formula & case & theory & remark & result \\
\hline
bare (100) face of TiN & reaction [C2H3O2]* + Mo(CO)6 → [C2H3O2]Mo(CO)5* + CO at a full inhibitor layer of acetic acid (bound by AcOH → C2H3O2* + ½ H2; 5.6 per nm²), less one molecule per cell,, 1.78 nm² cell & r2SCAN+rVV10 & - & Bader charge of the reacting O atom at the transition state -1.27 e; Bader charge of the reacting Mo atom at the transition state 1.41 e; Bader charge of the reacting C atom at the transition state 0.98 e \\
a-HfO$_2$ slab with 6.7 surface OH per nm² & reaction O-H* + HfCl4 → O-HfCl3* + HCl at a full inhibitor layer of butyl(dimethylamino)dimethylsilane (bound by SiMe2(nBu)(NMe2) + H* → SiC6H15* + C2H7N; 2.5 per nm²), 1.19 nm² cell & r2SCAN+rVV10 & one patch of a glass that a learned potential made & Bader charge of the reacting O atom at the transition state -1.30 e; Bader charge of the reacting H atom at the transition state 0.41 e; Bader charge of the reacting Hf atom at the transition state 2.54 e; Bader charge of the reacting Cl atom at the transition state -0.46 e \\